When the (001) facet of orthorhombic AuMg₂Ba (Cmcm) (film thickness 8.4 Å) is calculated with r²SCAN, the WF is 3.16 eV.
When the (112̄0) facet of trigonal NbTa₂CN₂ (P3m1) (film thickness 8.9 Å) is calculated with HSE06, the WF is 4.45 eV.
When the (110) surface of Zr2Ti2VN5 (I4mm) (6.5 Å film) is calculated with HSE06, the WF is 2.37 eV.
We ran r²SCAN on a (100)-oriented film of IrRu₃Hf₄ (~11 Å thick ({110} of the parent cubic lattice), outermost Ru replaced by Fe) (remark: doubtful) and found that its WF is 4.33 eV.
We ran r²SCAN on a (110)-oriented film of BiPdCa (≈7 Å thick, Ca → Sr substitution at the outermost Ca sites) and found that its WF is 3.18 eV.
When the (110) facet of tetragonal YCaS₂ (P4/mmm) (film thickness 5.5 Å) is calculated with LDA (remark: doubtful), the WF is 2.60 eV.
We ran r²SCAN on the (112̄0) facet of hexagonal Ga₅Ba (P6/mmm) (film thickness 9.1 Å) and found that its WF is 3.24 eV.
We ran HISS on the (010) facet of monoclinic NiHf₂GeSi (C2/m) (film thickness 7.7 Å) and found that its WF is 4.44 eV.